DFT (LDA) gives rhombohedral Ni2OSe (R-3m, rhombohedral) (remark: doubtful: it includes the strain energy of another functional's geometry) an E_form of -0.36 eV atom⁻¹.
PET-OMAD-S (machine-learned potential) gives In4GaBSb6 (Cm) an E_form of 0.09 eV atom⁻¹.
DFT (LDA) gives trigonal Sn4C3Ge (P3m1, trigonal) an E_form of 0.77 eV atom⁻¹.
DFT-PBEsol gives cubic Mn3Ge (Pm-3m, cubic) an E_form of -0.06 eV atom⁻¹.
r²SCAN+D3(BJ) predicts that orthorhombic AlB3N3Sb (Pmm2, orthorhombic) (remark: doubtful: it includes the strain energy of another functional's geometry) has an E_form of -0.22 eV atom⁻¹.
MACE-MPA-0 (machine-learned potential) gives orthorhombic ordered Mg0.6Cd0.4O (Immm, orthorhombic) an E_form of -2.10 eV atom⁻¹.
PET-OMat-S (machine-learned potential) predicts that tetragonal Pt5InAl (P4/mmm, tetragonal) has an E_form of -0.48 eV atom⁻¹.
DFT-PBE predicts that trigonal La2YAl3O9 (P-3m1, trigonal) has an E_form of -3.23 eV atom⁻¹.
DFT-PBEsol predicts that orthorhombic ordered W0.375Mo0.625 (Cmm2, orthorhombic) has an E_form of 0.00 eV atom⁻¹.
DFT-PBEsol predicts that chalcopyrite copper gallium telluride (I-42d, tetragonal) has an E_form of -0.25 eV atom⁻¹. In the lab, CuGaTe2 (I-42d) shows a formation enthalpy of -168.2 kJ/mol.
PBE+U predicts that hexagonal EuCu4Cd2In2 (P6_3/mmc, hexagonal) has an E_form of -0.02 eV atom⁻¹.
DFT-PBEsol gives monoclinic SnPbSi2O8 (Pm, monoclinic) an E_form of -1.91 eV atom⁻¹.
DFT-PBEsol gives hexagonal Ag2MgPb (P6_3/mmc, hexagonal) an E_form of 0.16 eV atom⁻¹.
DFT (LDA) predicts that trigonal TaCrAl10 (P312, trigonal) has an E_form of -0.14 eV atom⁻¹.
DFT-PBEsol predicts that trigonal KPrH2 (P-3m1, trigonal) has an E_form of -0.17 eV atom⁻¹.
optB88-vdW gives monoclinic MgGeO3 (magnesium metagermanate) (C2/c, monoclinic) an E_form of -2.36 eV atom⁻¹. In the lab, MgGeO3 (phase not stated) shows a formation enthalpy of -1208.3 kJ/mol (298 K).
rVV10 predicts that cubic KOsCa2O6 (Fm-3m, cubic) has an E_form of -1.79 eV atom⁻¹.
PBE+D3(BJ) predicts that trigonal ordered W0.75Mo0.25S1.75Se0.25 (P3m1, trigonal) has an E_form of -0.92 eV atom⁻¹.
DFT-PBE predicts that orthorhombic RuFeCTe (Pmn2_1, orthorhombic) (remark: not the ground state; doubtful: it includes the strain energy of another functional's geometry) has an E_form of 0.44 eV atom⁻¹.
DFT-r2SCAN predicts that orthorhombic Cs2HgGeCl6 (Amm2, orthorhombic) has an E_form of -1.48 eV atom⁻¹.
DFT (LDA) predicts that hexagonal NbWS4 (P-6m2, hexagonal) (remark: doubtful: it includes the strain energy of another functional's geometry) has an E_form of -1.09 eV atom⁻¹.
DFT (LDA) predicts that trigonal ordered In0.5Al0.5N (P3m1, trigonal) (remark: doubtful: it includes the strain energy of another functional's geometry) has an E_form of -0.86 eV atom⁻¹.
DFT (LDA) gives Ga4AlP4As (R3m) an E_form of -0.42 eV atom⁻¹.
DFT-PBE predicts that trigonal Cr2HfCN2 (P3m1, trigonal) has an E_form of -0.62 eV atom⁻¹.